{"compound": "monoclinic In₂S₂Se", "space_group": "Cc, No. 9", "method": "PBEsol", "enthalpy of formation [eV per atom]": -0.52}
{"compound": "orthorhombic V₂WNbSi₄", "space_group": "Pmm2, No. 25", "system": "at the lattice parameters of NbWTi₂Si₄", "method": "HSE06", "mean density of states in a window of roughly ±0.2 eV centred on EF [states/eV per atom]": 0.480}
{"compound": "ZrPt2", "space_group": "Immm", "method": "PBEsol", "B0 [GPa]": 206}
{"compound": "cubic LuBa₂PO₆", "space_group": "Fm-3m, No. 225", "system": "at the lattice parameters of Ba₂LuSbO₆", "method": "PBEsol", "theoretical min. direct gap [eV]": 2.781}
{"compound": "Ti6Al2C", "space_group": "P4/mmm", "system": "on the lattice of Ti6Ga2C", "method": "PBEsol", "mean density of states in a window of roughly ±0.2 eV centred on EF [states/eV per atom]": 0.953}
{"compound": "tetragonal SrLiNaSiO₄", "space_group": "I-4, No. 82", "system": "ε_biax = -2% in the (001) plane", "method": "HSE06", "theoretical band gap [eV]": 6.52}
{"compound": "NaLiZn2I6", "space_group": "Cm", "method": "PBEsol", "enthalpy of formation [eV per atom]": -0.99}
{"compound": "monoclinic silver zinc tin sulfide", "space_group": "Pc, No. 7", "method": "HSE06", "shortest Sn nearest-neighbour distance [Å]": 2.401, "longest Sn–neighbour distance in the first coordination sphere [Å]": 2.412}